amorphous SiO2 with 4.1 OH/nm², reaction C2H6ClOSi* + H* → C2H7ClOSi at a full inhibitor layer of dichlorodimethylsilane (bound by SiMe2Cl2 + H* → SiC2H6Cl* + HCl; 2.8 per nm²), 1.45 nm² cell by r²SCAN+rVV10 (remark: one patch of a glass that a learned potential made; the slab has a lower form) -> length of the new O-Si bond in the product 1.66 Å
NH2/NH-terminated amorphous Si3N4 (4.3 NH2/nm², 4.3 NH/nm²), reaction C2F3O2* + H2O → CF3COOH + OH* at a full inhibitor layer of CF3COOH (bound by CF3COOH + NH2* → C2O2F3* + NH3; 3.4 per nm²), 1.16 nm² cell by r²SCAN+rVV10 (remark: its edge-sharing tetrahedra may be unusually reactive; one patch of a glass that a learned potential made; the slab has a lower form) -> length of the new O-Si bond in the product 1.63 Å